When monoclinic Ba$_{3}$YGa$_{2}$O$_{8}$ in No. 12 is calculated with r²SCAN, the avg. Bader vol. (Ba) is 24.5 Å^3, the avg. Bader vol. (Y) is 11.9 Å^3, the avg. Bader vol. (Ga) is 8.9 Å^3 and the avg. Bader vol. (O) is 15.7 Å^3. We ran r²SCAN on rhombohedral Ca$_{2}$Ni$_{6}$AlSi in No. 148 and found that its avg. Bader vol. (Ca) is 14.2 Å^3, its avg. Bader vol. (Ni) is 17.0 Å^3, its avg. Bader vol. (Al) is 10.6 Å^3 and its avg. Bader vol. (Si) is 15.6 Å^3. We ran r²SCAN+rVV10 on orthorhombic Ba$_{2}$CuAsP in No. 36 and found that its avg. Bader vol. (Ba) is 28.9 Å^3, its avg. Bader vol. (Cu) is 17.5 Å^3, its avg. Bader vol. (As) is 39.8 Å^3 and its avg. Bader vol. (P) is 30.7 Å^3. When hexagonal Hf$_{3}$C$_{2}$As in No. 194 is calculated with r²SCAN, the avg. Bader vol. (Hf) is 12.0 Å^3, the avg. Bader vol. (C) is 14.6 Å^3 and the avg. Bader vol. (As) is 22.6 Å^3. We ran r²SCAN on rhombohedral Hf$_{2}$C in No. 166 and found that its avg. Bader vol. (Hf) is 17.3 Å^3 and its avg. Bader vol. (C) is 14.4 Å^3. When rhombohedral NaLaTeS in No. 166 is calculated with r²SCAN+rVV10, the avg. Bader vol. (Na) is 10.5 Å^3, the avg. Bader vol. (La) is 22.6 Å^3, the avg. Bader vol. (Te) is 55.8 Å^3 and the avg. Bader vol. (S) is 31.2 Å^3. We ran r²SCAN on WNi2Pt6 in C2/m and found that its avg. Bader vol. (W) is 12.5 Å^3, its avg. Bader vol. (Ni) is 10.3 Å^3 and its avg. Bader vol. (Pt) is 15.9 Å^3. We ran r²SCAN on tetragonal V$_{3}$Co$_{4}$Ga in No. 123 and found that its avg. Bader vol. (V) is 9.8 Å^3, its avg. Bader vol. (Co) is 13.3 Å^3 and its avg. Bader vol. (Ga) is 12.4 Å^3. We ran r²SCAN on monoclinic LiBaBO$_{3}$ in No. 14 and found that its avg. Bader vol. (Li) is 2.9 Å^3, its avg. Bader vol. (Ba) is 23.4 Å^3, its avg. Bader vol. (B) is 1.6 Å^3 and its avg. Bader vol. (O) is 15.9 Å^3. We ran r²SCAN on cubic Ti$_{2}$CoCu in No. 225 and found that its avg. Bader vol. (Ti) is 10.5 Å^3, its avg. Bader vol. (Co) is 17.9 Å^3 and its avg. Bader vol. (Cu) is 16.7 Å^3. We ran r²SCAN on tetragonal LaOTeS$_{2}$ in No. 129 and found that its avg. Bader vol. (La) is 19.2 Å^3, its avg. Bader vol. (O) is 12.7 Å^3, its avg. Bader vol. (Te) is 24.6 Å^3 and its avg. Bader vol. (S) is 26.5 Å^3. When Ru2HfIn in Fm-3m is calculated with r²SCAN, the avg. Bader vol. (Ru) is 19.1 Å^3, the avg. Bader vol. (Hf) is 12.7 Å^3 and the avg. Bader vol. (In) is 15.3 Å^3.